- In2CS (space group R3m): PET-OMat-S (machine-learned potential) lowest ω_opt(Γ) (< 0 if imaginary) 67.16 cm-1
- CoNi2Cu (space group P4mm): EAM (force field) lowest ω_opt(Γ) (< 0 if imaginary) 144.7 cm-1
- In2GaAl2P5 (space group Cm): PET-OMat-S (machine-learned potential) lowest ω_opt(Γ) (< 0 if imaginary) 62.81 cm-1
- VCoNiSi3 (space group R3m): MACE-MPA-0 (machine-learned potential) lowest ω_opt(Γ) (< 0 if imaginary) 112.9 cm-1
- Ga2Al3As4Sb (space group R3m): PBEsol lowest ω_opt(Γ) (< 0 if imaginary) 37.56 cm-1
- In3Al2PAs4 (space group Cm): PET-OMat-S (machine-learned potential) lowest ω_opt(Γ) (< 0 if imaginary) 50.02 cm-1
- Pb3SSeTe (space group I4mm): SevenNet-l3i5 (machine-learned potential) lowest ω_opt(Γ) (< 0 if imaginary) -37.00 cm-1
- Cu3In2AlO6 (space group C2/m): PBEsol lowest ω_opt(Γ) (< 0 if imaginary) 72.51 cm-1